Calculated properties

clausthalite (PbSe), -3.6% uniaxial strain along [111], other dimensions held by r²SCAN -> lowest optical phonon at the zone centre (negative if imaginary) 45.98 cm⁻¹
CaBi<sub>2</sub>TiO<sub>6</sub> (calcium bismuth titanium oxide) [R3], at 6 GPa by r²SCAN -> volume 13.2 Å³ per atom